Formula; Symmetry; Case; Theory; Remark; Result
Ru(0001) with no preadsorbed species; -; "band of the rock of CH2 bonded to C and Ru (mixed with the skeletal bend at CH bonded to two C, Pt and Ru; Ru-C stretch of CH bonded to two C, Pt and Ru; the lower in wavenumber of 2 such; one mode per cell) at the reacting site after the step Pt(MeCp)Me3 → C9H15Pt* + H* (Pt(MeCp)Me3 dissociates at a C-H bond of the ring's methyl), 1.0 nm² cell"; r2SCAN+rVV10; the product may have lower forms; participation of the named motion in the band 31 %
NiSi2; -; open [11-2] step on the (111) surface, fluorite structure, unreconstructed, terrace ending in a whole Si-Ni-Si layer, one layer high, from the vicinal (375) surface with terraces 9.5 Å wide, lowest-energy edge termination in PBEsol at midway chemical potentials, whose least coordinated atom is Si with 5 neighbours, with 1 more Si atom per period than the crystal and its terraces would have, mean over the Si atoms with 6 neighbours within 2.80 Å; DFT-PBEsol; -; "displacement Δz from the ideal bulk site along the outward normal of the vicinal surface -0.12 Å; average change from bulk in the lengths of bonds to neighboring atoms -1.9 %"
solid C12H28GeN2S2Se (SMILES CN(C)CC(C)(C)[S][Ge]1([Se-])[S]C(C)(C)C[N+]1(C)C); -; molecular crystal, space group P21/c, 4 formula units per primitive cell; r2SCAN-D4//rev-vdW-DF2; the same calculation in rev-vdW-DF2 missed its lab check on differences between like compounds; "energy of sublimation in the static-lattice approximation 127.1 kJ/mol; approximate solid-to-gas enthalpy change at 298 K (static energy change − 2RT) 122.1 kJ/mol; D4 term of the sublimation energy excluding zero-point and thermal effects 75.6 kJ/mol"
o-HfO2; Pca21; H_i-H_i pair, charge -2, C1 symmetry, local vibrational mode: the 3rd highest of 6; RPBE at r2SCAN's lattice; -; harmonic mode frequency ω (96-site supercell, Brillouin zone sampled at one point) 1366 cm^-1
reaction AlCpCl* → Al(Cp)* + Cl* on Al-terminated Ni2Al3(10-11); -; -; RPBE//rev-vdW-DF2; this method puts whole depositions too far uphill; reaction energy for separately adsorbed reactants and products -0.77 eV
initially clean ZrN(100) after adsorption of 2.4 I atoms per nm²; -; 0.84 nm² cell; r2SCAN+rVV10; -; "Q_Bader (mean) of added I bound to 2 Zr -0.68 e; mean I-Zr bond distance for added I coordinated to 2 Zr 3.139 Å"
amorphous InGaO_x (In/Ga = 2/1); -; "O atom (bonded to 4 In; 3.08 Å from the defect) at interstitial H (charge +1; as a hydroxyl; nearest metals In at 2.3 Å, In at 2.5 Å, In at 2.8 Å, In at 2.8 Å and In at 2.8 Å)"; DFT-r2SCAN; "such values missed their lab check; a learned potential made the glass"; "¹⁷O C_Q 1.29 MHz; η (EFG) 0.63"
freestanding ZrO2 membrane with (100) faces and 6 cation layers, derived from the polar oIII polymorph (Pca2_1); -; polar axis c, 1×2 cell, bare, doped with 1 La for Zr and 1 interstitial H per 51 Å² cell, dopants in the second cation layer; r2SCAN+rVV10; "not checked against measurements; includes a move of the H to the surface"; "average bond-vector distortion on doping, cation layer 1 counted from the dopant side 0.39 Å; average bond-vector distortion on doping, cation layer 2 counted from the dopant side 0.32 Å; average bond-vector distortion on doping, cation layer 3 counted from the dopant side 0.11 Å; average bond-vector distortion on doping, cation layer 4 counted from the dopant side 0.03 Å; average bond-vector distortion on doping, cation layer 5 counted from the dopant side 0.01 Å; average bond-vector distortion on doping, cation layer 6 counted from the dopant side 0.01 Å"